First-principles data

[GGA-PBEsol] orthorhombic Cu2 Mn1 Se4 Si1 (Pmn2₁, orthorhombic): maximum local spin moment = 4.144 μ_B
[LDA] hexagonal scandium nickel phosphide ScNi₆P₄ (P6̄m2, hexagonal), neutral nickel-site vacancy (11-fold site), supercell of 33 atoms: D(E) averaged from about 0.4 eV below to about 0.4 eV above EF = 0.539 states/eV per atom
[r²SCAN] orthorhombic iron cobalt nickel germanide Fe₂CoNiGe₈ (Immm, orthorhombic): average distance from Ni to its 6 nearest neighbors = 2.333 Å
[r2SCAN+rVV10] trigonal lithium radium iron fluoride LiRaFeF₆(112̄0) slab (P312, trigonal), 10.6 Å thin film (remark: doubtful: it includes the strain energy of another functional's geometry): surface energy γ = 0.60 J/m^2
[GGA-PBEsol] trigonal Al2 Ga4 P3 Sb3 (P3m1, trigonal), neutral gallium-site vacancy (site 2 of 4), 36-atom host supercell, chemical potentials taken from the elemental phases: E_form = 1.49 eV
[HSE06] trigonal Ga1 In3 P2 Sb2 (P3m1, trigonal), tin atom occupying an indium lattice site (next to 3 P and 1 Sb), 8.33% Sn-doped (remark: doubtful): net spin magnetization integrated over the cell = 0.000 μ_B, maximum local spin moment = 0.000 μ_B
[PET-OMat-S (machine-learned potential)] orthorhombic ruthenium iridium silicide RuIr₃Si₂ (Pmc2₁, orthorhombic), iron atom occupying an iridium lattice site (next to 6 Ir, 2 Ru and 5 Si), site fraction 1/12: substitutional energy = 0.39 eV
[LDA] wurtzite MgTe (P63mc), Re substituting for Mg, 1 in 24: net spin magnetization integrated over the cell = 5.004 μ_B, maximum local spin moment = 3.363 μ_B
[HSE12+SOC] orthorhombic calcium cadmium antimonide Ca₂CdSb₂ (Cmc2₁, orthorhombic): computed E_gap = 0.95 eV
[PET-OMAD-S (machine-learned potential)] rhombohedral barium molybdenum tungsten oxide Ba₆MoW₃O₁₈ (R3, rhombohedral): transverse elastic wave velocity in the polycrystal = 1.933 km/s, Debye temperature from elastic wave velocities = 264.7 K
[HSE06] tetragonal intermetallic Zr₂MoRh (P4/mmm, tetragonal), niobium atom occupying a molybdenum lattice site, site fraction 1/8: D(E) averaged from about 0.4 eV below to about 0.4 eV above EF = 0.630 states/eV per atom
[mTASK] scrutinyite (PbO₂), aluminum atom occupying a lead lattice site, site fraction 1/8: net spin magnetization integrated over the cell = 1 μ_B, maximum local spin moment = 0.494 μ_B
[r2SCAN+rVV10] tetragonal intermetallic PdNi₆ (I4/mmm, tetragonal), gold atom occupying a palladium lattice site, site fraction 1/5: D(E) averaged from about 0.4 eV below to about 0.4 eV above EF = 1.182 states/eV per atom, spin polarization near the Fermi level = -73.77 %, net spin magnetization integrated over the cell = 23.83 μ_B, maximum local spin moment = 0.842 μ_B
[optB88-vdW] hexagonal lanthanum tantalum silicide LaTaSi₃(112̄0) slab (P6₃/mmc, hexagonal), 12.4 Å thin film: workfunction = 4.55 eV
[HSE06] V5Au (Cmmm), (100) surface, 4.4 Å film: workfunction = 4.48 eV
[HISS] monoclinic intermetallic Ag₈In₃(110) slab (C2/m, monoclinic), 7.4 Å thin film: computed E_gap = 0.00 eV
[v2-sregTM] orthorhombic intermetallic Hf₂Ga₂Al (Fdd2, orthorhombic), neutral nitrogen at an interstitial site, supercell of 30 atoms: D(E) averaged from about 0.4 eV below to about 0.4 eV above EF = 0.402 states/eV per atom
[GGA-PBEsol] tetragonal intermetallic Fe₃RhCo₂(110) slab (P4/mmm, tetragonal), 6.0 Å thin film: D(E) averaged from about 0.2 eV below to about 0.2 eV above EF = 0.691 states/eV per atom, spin polarization near the Fermi level = -51.04 %, maximum local spin moment = 3.048 μ_B
[HSE06] La2ZnCrO6 (R-3), (11-20) surface, 11.1 Å film: valence band maximum below the vacuum level = 6.37 eV
[r²SCAN] In4GaN5 (R3m), O substituting for N (site 5 of 5), 1 in 15: substitutional energy = -2.30 eV
[r²SCAN] monoclinic Hg1 I1 Sb1 Te1 (Cm, monoclinic), indium atom occupying a mercury lattice site, site fraction 1/6 (remark: doubtful): substitutional energy = 0.33 eV
[HSE06] tetragonal intermetallic RuCoNi (I4mm, tetragonal) (remark: doubtful: the run may have ended in a false, metastable or unconverged electronic or spin state): D(E) averaged from about 0.4 eV below to about 0.4 eV above EF = 0.405 states/eV per atom, spin polarization near the Fermi level = -19.64 %, maximum local spin moment = 2.146 μ_B
[r²SCAN] orthorhombic intermetallic Cs₂Ga₃ (Fmmm, orthorhombic), neutral gallium-site vacancy (4-fold site), supercell of 30 atoms (remark: doubtful: the moment doesn't fit the electron count, so bands are partly filled on this k-mesh): net spin magnetization integrated over the cell = 0.778 μ_B, maximum local spin moment = 0.096 μ_B
[r²SCAN] hexagonal lanthanum platinum arsenide LaPtAs (P6̄m2, hexagonal), barium atom occupying a lanthanum lattice site, site fraction 1/12: cell parameter a = 4.368 Å, unit-cell edge length c = 4.139 Å, mean dopant–neighbour distance over the 12 closest atoms = 3.328 Å, relative change in mean atomic volume = 1.075 %
[r2SCAN+SOC] Sc4HfAl2 (R-3m): volume per atom = 21.4 Å3/atom
[r²SCAN] Ti3NbN4 (Pm-3m), Ta substituting for Nb, 1 in 4: cell parameter a = 4.285 Å, mean dopant–neighbour distance over the 6 closest atoms = 2.119 Å, relative change in mean atomic volume = -0.046 %
[HSE06] tetragonal intermetallic Ni₅CuAl₄(110) slab (P4/mmm, tetragonal), 8.1 Å thin film: computed E_gap = 0.00 eV
[HSE06] PtAgBi6 (R-3), Cd substituting for Ag, 1 in 4: substitutional energy = -0.02 eV
[sX-LDA] monoclinic Pt2 S2 Se4 Zr1 (Cm, monoclinic), two-dimensional crystal, thickness 1 layer (remark: doubtful): electron affinity (EA) = 4.98 eV
[r²SCAN] monoclinic Li2 Mg1 Na2 Te4 Zn1 (Cm, monoclinic): conduction-band effective mass = 0.20 mₑ
[r²SCAN] hexagonal intermetallic Y₃IrPd₂Al₃(101̄0) slab (P6̄2m, hexagonal), 6.0 Å thin film: D(E) averaged from about 0.2 eV below to about 0.2 eV above EF = 0.535 states/eV per atom
[GGA-PBEsol] orthorhombic intermetallic NbV₂Ru₆Zn₃ (Immm, orthorhombic): D(E) averaged from about 0.4 eV below to about 0.4 eV above EF = 0.819 states/eV per atom, arithmetic mean of the Voigt and Reuss shear moduli = 86.24 GPa, Young's modulus (Voigt–Reuss–Hill average) = 232.0 GPa, ω_max(Γ) of the simulation cell = 264.6 cm-1, E_mix (ref. NbRu₂Zn and VRu₂Zn, both Fm3̄m) = 4.684 meV/atom, polycrystalline Poisson's ratio ν (Hill average) = 0.345